Relaxed structures from a DFT study of an O vacancy holding one H in amorphous In-Ga-Sn oxide (In:Ga:Sn = 1:1:1)

They can include metastable forms and reference structures, such as a clean host or a free molecule. Learned potentials proposed many of the starting structures, and made any amorphous part.

A periodic cell (Ga19HIn19O94Sn19, charge +1), relaxed in r2SCAN:
152
Lattice="12.4022 0 0 0 12.4022 0 0 0 12.4022" pbc="T T T"
In 9.701 4.349 0.095
O 1.697 4.575 0.07
O 12.364 7.173 0.247
O 2.516 7.604 0.167
O 3.659 10.528 0.293
O 3.683 2.655 0.442
O 6.422 10.267 0.637
Sn 7.326 1.488 0.668
Sn 1.634 2.64 0.751
O 10.372 9.561 0.877
O 1.307 0.473 1.025
Ga 10.756 7.715 1.045
Sn 5.101 4.037 1.138
Ga 11.83 0.679 1.21
O 7.51 7.366 1.201
Ga 5.015 11.381 1.175
O 12.008 2.522 1.491
In 1.333 6.188 1.523
O 4.801 7.71 1.629
Ga 9.231 11.134 1.6
In 3.02 9.151 1.666
O 4.093 0.339 2.01
O 6.175 2.526 2.068
O 9.064 4.435 2.108
O 7.88 0.335 2.215
O 10.709 12.068 2.228
O 3.481 4.781 2.276
In 6.596 8.973 2.252
O 5.986 5.349 2.505
O 12.229 7.755 2.647
O 1.985 2.555 2.729
Sn 7.915 6.087 2.717
O 9.844 7.106 2.684
O 1.65 10.351 2.734
O 8.463 10.004 2.818
O 0.125 4.95 2.852
O 4.744 10.109 2.886
In 2.138 0.048 2.952
O 2.468 7.521 2.952
Ga 5.04 1.451 3.056
Sn 4.249 6.448 3.243
Sn 0.021 2.808 3.546
Ga 9.393 3.668 3.826
O 0.395 0.748 3.872
O 10.558 2.257 3.858
Ga 2.849 3.742 3.94
Sn 11.485 6.319 3.947
O 7.502 7.827 3.896
Sn 0.817 8.997 3.944
Ga 7.755 0.627 4.001
Sn 9.452 8.868 4.2
O 11.309 9.869 4.244
O 4.267 2.565 4.314
In 11.113 12.088 4.34
O 5.976 0.528 4.38
O 8.116 5.034 4.477
Ga 4.034 10.486 4.613
O 8.117 2.383 4.735
O 3.189 5.39 4.694
O 3.427 12.255 4.668
O 9.052 12.101 4.824
O 10.67 4.71 4.92
O 1.279 3.442 4.989
O 4.991 7.189 4.973
O 0.495 7.338 5.053
O 2.376 9.649 5.248
O 10.143 7.242 5.292
H 8.657 2.036 5.485
O 5.374 9.994 5.741
Sn 4.574 1.187 5.837
In 6.65 8.273 5.832
O 8.574 9.599 5.848
Ga 7.057 3.739 6.201
Sn 9.271 5.607 6.247
Sn 3.985 6.018 6.412
O 5.418 4.545 6.51
O 11.103 11.752 6.494
O 6.21 2.105 6.806
Ga 0.83 7.283 6.828
Sn 9.054 11.446 6.75
O 7.699 6.686 6.89
In 1.188 3.479 7.049
O 3.215 2.132 7.08
O 11.889 2.159 7.055
Ga 2.128 9.985 7.091
O 2.65 7.433 7.161
O 1.621 11.749 7.245
O 8.949 1.139 7.328
O 4.515 12.208 7.272
O 0.374 5.639 7.361
O 7.145 11.761 7.39
O 0.495 9.032 7.45
O 2.905 4.753 7.637
Sn 5.543 10.565 7.738
Sn 12.289 0.31 7.838
O 5.106 6.839 7.899
O 6.653 8.949 7.859
In 9.988 2.828 8.043
O 10.015 4.919 8.038
O 3.686 9.821 8.172
In 4.526 3.454 8.295
Sn 7.177 1.14 8.444
Ga 6.701 6.081 8.383
O 9.588 10.4 8.404
In 2.984 0.516 8.474
O 10.355 7.793 8.485
Sn 11.397 9.525 8.729
In 8.432 8.64 8.786
Ga 1.411 5.571 8.953
O 0.854 3.838 9.147
In 3.688 7.747 9.075
O 1.139 1.124 9.177
O 6.111 4.559 9.231
O 5.381 1.577 9.258
O 12.074 11.322 9.31
O 8.184 2.67 9.451
O 10.944 1.693 9.574
O 7.952 6.723 9.584
In 10.699 6.121 9.784
O 0.292 6.818 9.84
O 5.643 10.854 9.862
O 7.945 0.006 10
O 2.224 9.003 10.001
O 2.818 6.057 10.076
O 3.534 3.181 10.18
Ga 12.21 2.921 10.274
Ga 7.163 3.802 10.527
O 3.164 12.308 10.536
O 11.415 9.043 10.684
In 3.811 10.229 10.674
O 10.962 4.242 10.849
O 4.864 8.206 10.848
O 8.061 9.184 10.826
In 9.651 0.785 10.907
In 1.049 12.285 11.034
In 4.524 1.565 11.181
Ga 3.088 4.616 11.187
Sn 0.919 8.2 11.238
Sn 7.17 10.927 11.22
O 0.756 1.999 11.505
In 7.928 7.154 11.613
O 7.845 4.968 11.741
O 6.205 2.9 11.917
O 11.369 12.243 11.922
O 0.888 10.228 12.046
Ga 11.447 10.338 12.037
O 4.606 5.369 12.1
O 9.929 6.617 12.063
O 5.919 0.23 12.253
Ga 4.34 7.204 12.255
O 8.678 11.786 12.348
O 9.04 2.216 12.37

A periodic cell (Ga19HIn19O94Sn19, charge +1), relaxed in HSE06:
152
Lattice="12.4022 0 0 0 12.4022 0 0 0 12.4022" pbc="T T T"
In 9.759 4.444 0.019
O 9.902 6.602 0.027
O 1.718 4.6 0.106
O 2.541 7.621 0.167
O 0.005 7.282 0.289
O 3.656 10.545 0.332
O 3.681 2.686 0.437
O 6.406 10.297 0.625
Sn 7.318 1.544 0.673
Sn 1.64 2.662 0.768
O 10.437 9.605 0.906
O 1.314 0.506 1.04
Ga 11.837 0.698 1.242
Sn 5.101 4.056 1.161
O 7.447 7.394 1.158
Ga 10.808 7.769 1.155
Ga 5.015 11.418 1.179
O 12.03 2.542 1.479
In 1.312 6.213 1.53
Ga 9.264 11.121 1.593
O 4.786 7.719 1.661
In 3.039 9.144 1.687
O 4.084 0.352 2.041
O 9.059 4.47 2.032
O 6.148 2.543 2.072
O 7.863 0.361 2.187
In 6.598 9 2.237
O 10.703 12.093 2.244
O 3.514 4.759 2.317
O 5.993 5.379 2.479
Sn 7.927 6.129 2.638
O 1.964 2.592 2.744
O 12.208 7.732 2.695
O 9.815 7.192 2.788
O 8.476 10.003 2.806
O 1.66 10.33 2.758
O 0.121 4.977 2.89
O 2.456 7.506 2.948
O 4.747 10.117 2.891
In 2.132 0.037 2.962
Ga 5.038 1.465 3.077
Sn 4.248 6.439 3.249
Sn 0.015 2.833 3.543
Ga 9.368 3.685 3.726
O 0.378 0.748 3.845
O 10.56 2.297 3.808
O 7.455 7.849 3.874
Ga 7.762 0.629 3.976
Ga 2.836 3.736 3.974
Sn 11.46 6.318 4.004
Sn 0.811 8.984 3.958
Sn 9.434 8.842 4.198
O 11.31 9.848 4.244
In 11.118 12.058 4.341
O 5.98 0.535 4.382
O 4.226 2.529 4.351
O 8.114 5.078 4.36
O 8.115 2.394 4.634
Ga 4.032 10.469 4.613
O 3.16 5.394 4.697
O 3.419 12.231 4.684
O 9.056 12.12 4.825
O 10.616 4.706 4.882
O 1.254 3.421 5.026
O 4.959 7.161 4.99
O 0.477 7.343 5.087
O 10.11 7.224 5.345
O 2.37 9.617 5.259
H 8.68 2.092 5.37
O 5.367 9.981 5.743
Sn 4.574 1.149 5.849
In 6.632 8.262 5.811
O 8.555 9.607 5.813
Sn 9.138 5.557 6.127
Ga 6.985 3.714 6.286
Sn 3.943 6 6.414
O 5.297 4.47 6.533
O 11.094 11.725 6.485
Sn 9.042 11.427 6.732
O 6.197 2.048 6.811
O 7.64 6.657 6.868
Ga 0.762 7.339 6.87
O 3.207 2.083 7.117
O 11.887 2.067 7.071
In 1.248 3.252 7.081
Ga 2.134 9.984 7.092
O 2.577 7.335 7.239
O 1.633 11.739 7.253
O 4.516 12.182 7.288
O 8.935 1.076 7.353
O 7.144 11.727 7.417
O 0.176 5.784 7.527
O 0.486 9.081 7.48
O 2.807 4.702 7.586
Sn 5.545 10.535 7.738
Sn 12.295 0.241 7.839
O 6.658 8.93 7.837
O 9.926 4.79 7.855
O 5.051 6.82 7.889
In 9.975 2.731 8.042
O 3.694 9.782 8.134
In 4.5 3.447 8.326
Ga 6.656 6.108 8.396
O 9.575 10.352 8.363
In 3 0.467 8.508
Sn 7.162 1.101 8.46
O 10.38 7.782 8.495
In 8.432 8.615 8.786
Sn 11.375 9.523 8.753
Ga 1.563 5.553 8.877
O 0.779 3.869 9.069
In 3.699 7.769 9.104
O 1.142 1.09 9.167
O 6.117 4.538 9.192
In 11.088 5.924 9.217
O 5.371 1.572 9.267
O 12.02 11.324 9.315
O 8.156 2.651 9.408
O 10.931 1.718 9.628
O 7.837 6.794 9.591
O 0.468 6.813 9.87
O 5.655 10.831 9.873
O 7.945 0.007 10.025
O 2.952 5.994 10.026
O 2.267 9.038 10.03
O 3.519 3.189 10.191
Ga 12.216 2.942 10.277
Ga 7.183 3.81 10.497
O 3.181 12.316 10.558
O 11.004 4.328 10.742
O 11.452 9.057 10.691
In 3.84 10.234 10.733
O 8.117 9.2 10.825
In 9.649 0.781 10.945
O 4.857 8.229 10.87
In 1.072 12.325 11.07
In 4.538 1.593 11.193
Ga 3.115 4.624 11.23
Sn 0.944 8.231 11.241
Sn 7.198 10.914 11.223
O 0.82 2.049 11.486
O 7.925 4.992 11.636
In 8.076 7.164 11.61
O 6.214 2.951 11.925
O 11.39 12.276 11.943
O 0.91 10.291 12.012
Ga 11.476 10.364 12.03
O 4.614 5.383 12.136
O 5.921 0.279 12.276
O 9.022 2.24 12.346
Ga 4.364 7.218 12.276
O 8.712 11.746 12.34

A periodic cell (Ga19HIn19O94Sn19, charge +1), relaxed in r2SCAN:
152
Lattice="12.4022 0 0 0 12.4022 0 0 0 12.4022" pbc="T T T"
O 9.029 2.238 0.015
O 8.568 11.904 0.011
In 9.682 4.344 0.117
O 1.677 4.606 0.054
O 2.485 7.607 0.152
O 12.312 7.238 0.298
O 3.627 10.482 0.308
O 3.629 2.649 0.438
Sn 7.333 1.426 0.701
O 6.385 10.251 0.653
Sn 1.581 2.678 0.756
O 10.299 9.623 0.857
O 1.25 0.502 1.021
Ga 10.674 7.78 0.999
Sn 5.117 4.005 1.11
Ga 11.765 0.745 1.176
O 7.548 7.404 1.215
Ga 4.969 11.359 1.194
O 11.965 2.572 1.536
In 1.325 6.229 1.514
O 4.83 7.703 1.587
In 3.017 9.117 1.713
Ga 9.162 11.261 1.67
O 6.127 2.484 2.044
O 4.082 0.325 2.051
O 9.104 4.474 2.132
O 10.692 12.135 2.244
O 7.864 0.369 2.318
O 3.541 4.733 2.259
In 6.603 8.988 2.274
O 6.047 5.344 2.48
O 1.958 2.579 2.726
Sn 7.97 6.121 2.716
O 9.882 7.16 2.658
O 12.273 7.852 2.686
O 0.157 4.991 2.833
O 8.454 10.037 2.825
O 1.68 10.365 2.769
O 2.527 7.448 2.924
O 4.735 10.081 2.908
In 2.111 0.076 2.952
Ga 5.056 1.429 3.104
Sn 4.302 6.42 3.19
Sn 0.017 2.853 3.592
O 0.412 0.799 3.922
Ga 2.866 3.742 3.922
Ga 9.355 3.667 3.869
Sn 11.533 6.372 3.916
O 7.542 7.862 3.894
O 10.559 2.27 3.956
Sn 0.75 9.104 4.01
Ga 7.774 0.824 4.108
Sn 9.471 8.931 4.189
O 4.22 2.523 4.348
O 11.284 9.98 4.277
In 11.061 12.26 4.373
O 5.976 0.541 4.466
O 7.898 2.614 4.491
O 8.245 5.2 4.516
Ga 4.013 10.466 4.627
O 3.272 5.384 4.659
O 3.4 12.225 4.682
O 9.014 12.148 4.844
O 10.751 4.76 4.906
O 5.088 7.171 4.926
O 1.305 3.505 4.999
O 0.542 7.369 5.059
H 6.339 5.298 5.313
O 10.226 7.334 5.27
O 2.352 9.651 5.286
In 6.704 8.312 5.828
O 8.563 9.62 5.845
O 5.336 9.959 5.773
Sn 4.516 1.139 5.859
O 5.901 4.72 5.961
Ga 7.348 3.411 6.125
Sn 9.4 5.704 6.231
Sn 4.103 5.998 6.354
O 11.082 11.811 6.511
Ga 0.973 7.26 6.798
Sn 9.033 11.465 6.753
O 6.099 2.182 6.919
O 7.79 6.71 6.896
O 11.958 2.196 7.039
O 3.16 2.031 7.132
In 1.328 3.473 7.073
O 2.783 7.393 7.104
Ga 2.115 10.001 7.124
O 1.581 11.744 7.275
O 4.488 12.173 7.308
O 8.913 1.073 7.419
O 3.237 4.579 7.444
O 0.561 5.619 7.386
O 7.101 11.738 7.394
O 0.548 8.971 7.496
Sn 5.519 10.533 7.767
Sn 12.252 0.348 7.879
In 9.972 2.839 7.854
O 5.179 6.702 7.913
O 6.627 8.906 7.882
O 10.063 4.954 8.022
O 3.662 9.788 8.213
In 4.574 3.297 8.382
Ga 6.822 6.032 8.357
O 9.584 10.4 8.387
In 2.945 0.438 8.524
Sn 7.162 1.079 8.502
O 10.336 7.806 8.45
Sn 11.395 9.519 8.707
In 8.427 8.668 8.796
In 3.699 7.664 9.046
O 6.24 4.444 9.097
Ga 1.178 5.599 9.133
O 1.121 1.114 9.234
O 0.917 3.808 9.184
O 5.382 1.481 9.342
O 12.065 11.308 9.306
O 10.922 1.712 9.467
O 8.213 2.551 9.58
O 8.04 6.692 9.595
In 10.504 6.16 9.84
O 5.612 10.817 9.892
O 2.764 5.982 9.989
O 0.128 6.825 9.959
O 2.201 8.921 10.013
O 7.953 12.306 9.996
Ga 12.152 2.924 10.236
O 3.542 3.135 10.209
Ga 7.169 3.748 10.546
O 3.128 12.263 10.58
O 11.346 9.074 10.679
In 3.773 10.171 10.682
In 9.574 0.909 10.838
O 10.912 4.245 10.841
O 4.852 8.143 10.814
O 8.021 9.172 10.838
In 1.008 12.31 11.077
In 4.481 1.509 11.249
Ga 3.065 4.59 11.172
Sn 0.846 8.261 11.275
Sn 7.137 10.918 11.256
O 0.638 2.031 11.539
In 7.852 7.152 11.622
O 7.809 4.963 11.741
O 6.188 2.869 11.923
O 11.277 12.302 11.895
O 9.875 6.64 12.035
O 0.807 10.275 12.036
Ga 11.353 10.401 12.004
O 4.586 5.352 12.069
Ga 4.307 7.186 12.247
O 5.876 0.204 12.285

A periodic cell (Ga19HIn19O94Sn19, charge +1), relaxed in HSE06:
152
Lattice="12.4022 0 0 0 12.4022 0 0 0 12.4022" pbc="T T T"
O 8.996 2.239 0.013
O 8.549 11.912 0.009
In 9.656 4.34 0.104
O 1.7 4.619 0.095
O 2.471 7.619 0.162
O 12.303 7.301 0.313
O 3.627 10.45 0.316
O 3.627 2.648 0.43
O 6.379 10.268 0.646
Sn 7.315 1.42 0.704
Sn 1.592 2.69 0.769
O 10.306 9.65 0.82
O 1.256 0.509 1.031
Ga 10.634 7.803 0.951
Sn 5.123 3.993 1.114
Ga 11.775 0.749 1.188
O 7.566 7.407 1.193
Ga 4.953 11.358 1.185
O 11.986 2.572 1.535
In 1.291 6.263 1.525
O 4.843 7.691 1.589
In 3.037 9.095 1.743
Ga 9.168 11.271 1.657
O 6.105 2.465 2.043
O 4.073 0.308 2.069
O 9.121 4.508 2.118
In 6.61 8.987 2.242
O 10.687 12.149 2.245
O 7.865 0.382 2.313
O 3.601 4.683 2.299
O 6.075 5.351 2.448
O 9.897 7.197 2.638
O 1.955 2.597 2.731
Sn 7.981 6.139 2.703
O 12.316 7.848 2.716
O 0.147 5.01 2.846
O 8.465 10.031 2.794
O 1.698 10.344 2.792
O 2.564 7.395 2.905
O 4.735 10.067 2.911
In 2.105 0.058 2.959
Ga 5.041 1.419 3.118
Sn 4.327 6.39 3.188
Sn 0.03 2.865 3.58
O 0.402 0.799 3.894
O 10.58 2.314 3.949
Ga 2.876 3.732 3.944
Ga 9.359 3.691 3.861
Sn 11.528 6.394 3.92
O 7.536 7.874 3.864
Sn 0.73 9.12 4.034
Ga 7.77 0.841 4.098
Sn 9.464 8.938 4.167
O 11.275 9.984 4.267
O 4.203 2.492 4.372
In 11.054 12.274 4.37
O 5.979 0.552 4.474
O 7.913 2.625 4.485
O 8.251 5.219 4.491
Ga 4.008 10.456 4.628
O 3.292 5.374 4.666
O 3.408 12.216 4.688
O 9.014 12.178 4.844
O 10.742 4.796 4.907
O 5.105 7.145 4.923
O 1.302 3.493 5.006
O 0.509 7.396 5.089
O 10.195 7.342 5.246
H 6.36 5.29 5.331
O 2.334 9.651 5.296
In 6.709 8.317 5.806
O 8.543 9.646 5.793
O 5.323 9.947 5.777
Sn 4.522 1.124 5.876
O 5.918 4.714 5.972
Ga 7.361 3.397 6.134
Sn 9.387 5.701 6.22
Sn 4.113 5.989 6.354
O 11.069 11.833 6.493
Sn 9.022 11.47 6.737
Ga 0.986 7.252 6.807
O 6.105 2.163 6.918
O 7.785 6.705 6.879
O 11.968 2.182 7.074
In 1.328 3.474 7.077
O 2.793 7.376 7.108
Ga 2.113 9.986 7.138
O 3.167 2.009 7.153
O 1.569 11.725 7.29
O 4.486 12.164 7.325
O 8.914 1.061 7.436
O 3.256 4.553 7.421
O 0.586 5.617 7.407
O 7.098 11.731 7.404
O 0.55 8.955 7.527
Sn 5.516 10.522 7.764
Sn 12.245 0.33 7.877
In 9.971 2.836 7.85
O 5.171 6.695 7.914
O 6.636 8.911 7.853
O 10.061 4.957 8.012
O 3.666 9.774 8.211
Ga 6.813 6.022 8.338
O 9.569 10.359 8.326
In 4.574 3.287 8.387
In 2.928 0.418 8.524
Sn 7.165 1.069 8.506
O 10.322 7.803 8.486
Sn 11.376 9.512 8.696
In 8.409 8.663 8.802
O 6.239 4.434 9.083
In 3.699 7.651 9.052
O 0.907 3.797 9.183
Ga 1.183 5.585 9.155
O 1.106 1.063 9.253
O 11.993 11.308 9.277
O 5.402 1.492 9.351
O 10.901 1.747 9.494
O 8.196 2.536 9.585
O 7.997 6.708 9.583
In 10.523 6.153 9.834
O 5.614 10.794 9.896
O 2.774 5.965 9.991
O 0.138 6.808 9.991
O 2.217 8.911 10.026
O 7.957 12.298 9.998
O 3.558 3.146 10.216
Ga 12.147 2.928 10.254
Ga 7.155 3.738 10.536
O 3.143 12.261 10.578
O 11.373 9.087 10.663
In 3.78 10.161 10.693
In 9.558 0.924 10.84
O 4.831 8.129 10.82
O 8.008 9.175 10.834
O 10.922 4.26 10.869
In 1.032 12.336 11.108
In 4.482 1.517 11.242
Ga 3.075 4.589 11.193
Sn 0.848 8.277 11.272
Sn 7.137 10.918 11.251
O 0.678 2.054 11.541
In 7.85 7.146 11.603
O 7.82 4.964 11.703
O 6.187 2.881 11.939
O 11.275 12.328 11.898
O 9.869 6.655 12.001
O 0.81 10.313 11.996
Ga 11.362 10.428 11.97
O 4.579 5.351 12.097
O 5.863 0.217 12.29
Ga 4.288 7.184 12.258
